Computed values

1. molybdenum nickel silicide (Mo3NiSi4) in R3, (11-20) surface plane, ISPIN = 1: DFT (r2SCAN) surface energy γ 2.03 J m-2
2. Ag2HgSnSe2S2 (110) surface in C2: r2SCAN+rVV10 surface energy γ 0.42 J m-2
3. GeSBrCl (011) surface in Pna2_1: DFT (r2SCAN) surface energy γ 0.03 J m-2
4. ordered In2Se2.5S0.5 (201) surface in C2/m: r2SCAN+rVV10 surface energy γ 0.30 J m-2
5. Zn5O4F2 (401) surface in Cm: DFT (r2SCAN) (remark: may be polar) surface energy γ 0.71 J m-2
6. hafnium nitride (Hf2N) in Pnnm, (211) surface plane: DFT (r2SCAN) surface energy γ 2.40 J m-2
7. intermetallic NiAl7 (100) surface in Fm-3m, ISPIN = 1: DFT (r2SCAN) surface energy γ 1.07 J m-2
8. MgSi2O5 in Pbcn, (010) surface: DFT (r2SCAN) surface energy γ 0.79 J m-2
9. NaSr4GaAs2Te3 (100) surface in Cccm: r2SCAN+rVV10 surface energy γ 0.50 J m-2
10. intermetallic Li7BaBi (0001) surface in P3m1: DFT (PBEsol) surface energy γ 0.34 J m-2
11. SbTe2 (01-11) surface in P-3m1: r2SCAN+D4 surface energy γ 0.25 J m-2
12. LaCu3SeS2 (011) surface in Pnma: r2SCAN+rVV10 surface energy γ 0.67 J m-2
13. thorium manganese platinum antimonide (ThMn2Pt3Sb3) in Imm2, (110) surface plane: DFT (r2SCAN) surface energy γ 0.96 J m-2
14. Ti2BN in Pmma, (101) surface: DFT (r2SCAN) surface energy γ 3.03 J m-2
15. intermetallic Zr5AgIn2 (110) surface in Cmmm: DFT (r2SCAN) surface energy γ 1.54 J m-2
16. LiPa2TaO8 in P-42m, (221) surface: DFT (r2SCAN) surface energy γ 0.98 J m-2
17. thortveitite-type In2Ge2O7 (111) surface: DFT (r2SCAN) surface energy γ 1.06 J m-2
18. InP2O2N3 (010) surface in Cm: DFT (r2SCAN) surface energy γ 1.95 J m-2
19. intermetallic Li5RhPd4In6 (331) surface in F-43m: r2SCAN+rVV10 surface energy γ 1.06 J m-2
20. thulium rhodium germanide (Tm2Rh3Ge) in R-3m, (01-12) surface plane: DFT (r2SCAN) surface energy γ 1.67 J m-2
21. scandium hafnium nitride (ScHf2N3) in P-3m1, (10-13) surface plane: DFT (r2SCAN) surface energy γ 1.96 J m-2
22. Hf5Ge3 in P63/mcm, (0001) surface: DFT (r2SCAN) surface energy γ 1.89 J m-2
23. Sr3WO6 in Cc, (10-1) surface: DFT (r2SCAN) surface energy γ 1.02 J m-2
24. MnGaN2 in Pna21, (001) surface: DFT (r2SCAN) surface energy γ 1.27 J m-2
25. cubic LaCuO3 (110) surface: r2SCAN+U+rVV10 surface energy γ 1.45 J m-2
26. intermetallic LiLaCuAl (310) surface in F-43m: DFT (r2SCAN) surface energy γ 0.92 J m-2
27. intermetallic TaTc24Sn4 (100) surface in I-43m: DFT (r2SCAN) surface energy γ 2.12 J m-2
28. intermetallic TaPt2 (100) surface in Pnma: DFT (r2SCAN) surface energy γ 2.17 J m-2
29. Ag2HgGeSeS3 (001) surface in Cm: DFT (r2SCAN) (remark: may be polar) surface energy γ 0.87 J m-2
30. intermetallic TiIr7 (331) surface in Fm-3m: DFT (r2SCAN) surface energy γ 2.95 J m-2
31. Mg3Ni2 in P-3m1, (01-12) surface, no spin: DFT (r2SCAN) surface energy γ 1.09 J m-2
32. Si5O(PO4)6 (01-12) surface in R-3: r2SCAN+rVV10 surface energy γ 1.59 J m-2